Simulation summary

When tellurium-site bismuth (site 8 of 8) in MoTe8TiW2 [P3m1, #156] (1 in 24) is calculated with r2SCAN+rVV10, the lattice parameter a is 3.597 Å, the unit-cell parameter c is 27.95 Å, the average distance from the dopant site to its 3 nearest neighbors is 2.857 Å and the relative change in mean atomic volume is -0.398 %.